Calculated properties

DD-r²SCANH predicts that C6H12Bi2O8 (P-1) has a calculated E$_g$^dir of 4.659 eV. AM05 gives 3R-ScCuO$_2$ ((0001) biaxial strain, ε = +3%) an effective mass of electrons of 0.75 m₀. r2SCAN meta-GGA predicts that CaYCo$_2$Si (Imm2, no. 44) has a ρ$_{calc}$ of 5.077 g/cm3, an average nearest-neighbor distance of 2.515 Å, a lattice parameter a of 3.746 Å, a length of lattice vector b of 5.480 Å, a unit-cell edge length c of 8.761 Å and a ⟨d⟩ from the Si site to its 4 NNs of 2.271 Å. Measurements on As (R-3m) find a bulk modulus of 63.1 GPa (298 K). rVV10 gives As (C2/m, no. 12) (remark: doubtful: it relaxed to a cell whose proportions differ from the given one's by over 8%) a B$_0$ of 41 GPa. optB88-vdW predicts that ordered In$_{0.5}$Al$_{0.5}$Te (R$\bar{3}$m, no. 166) has a B$_0$ of 37 GPa. PET-OMat-S (machine-learned potential) gives BaCa$_2$Zn$_2$Ga$_2$ (R$\bar{3}$m, no. 166) an isotropic shear modulus μ (Hill approximation) of 17.34 GPa, a polycrystalline Young's modulus (Hill) of 43.86 GPa, an elastic modulus C$_{11}$ of 70.49 GPa, an elastic modulus C$_{12}$ of 20.37 GPa, an elastic modulus C$_{13}$ of 22.28 GPa and an elastic modulus C$_{33}$ of 30.95 GPa. r²SCAN+rVV10 gives NbTe$_3$ (Cmcm, no. 63) a lattice parameter a of 3.638 Å, a length of lattice vector b of 13.50 Å, a unit-cell edge length c of 8.715 Å, a ρ$_{calc}$ of 7.380 g/cm3 and an average nearest-neighbor distance of 2.838 Å. PET-OMat-S (machine-learned potential) predicts that LaInSeTe (R3m) has a formation energy per atom of -1.22 eV/atom. r2SCAN meta-GGA gives Ba$_2$OsP$_2$ (I4/mmm, no. 139) (P = 3 GPa) a volume strain ε$_V$ of -6.809 %. SevenNet-l3i5 (machine-learned potential) gives ordered Zn$_{0.2}$Hg$_{0.8}$Se$_{0.4}$Te$_{0.6}$ (I$\bar{4}$m2, no. 119) a formation energy per atom of -0.24 eV/atom. DFT (PBEsol) predicts that Hf$_4$PdPtNi$_2$Si$_4$ (Pm, no. 6) has a formation energy per atom of -0.85 eV/atom. PET-MAD-S 1.6+D3(BJ) (machine-learned potential) predicts that Cd2Zn4S3Se3 (P3m1) (remark: without LO-TO splitting) has a highest Γ-point phonon frequency of 326 cm-1. HSE06+D3(BJ) predicts that HfTaSe$_4$ (P$\bar{3}$m1, no. 164) ((0001) biaxial strain, ε = +0.5%) has a DOS near E$_F$ (about ±0.2 eV) of 0.320 states/eV per atom. r²SCAN+SOC gives Pd$_2$Pt$_6$In (Imm2, no. 44) ((100) biaxial strain, ε = +1.5%) a DOS near E$_F$ (about ±0.2 eV) of 0.954 states/eV per atom. TASK gives InSiS$_3$ (P$\bar{3}$1m, no. 162) a calculated E$_g$^dir of 2.824 eV. SCAN gives Cu$_2$Al$_3$ (P$\bar{3}$m1, no. 164) (+2.4% axial strain in the [1$\bar{1}$00] direction) a DOS near E$_F$ (about ±0.2 eV) of 0.249 states/eV per atom.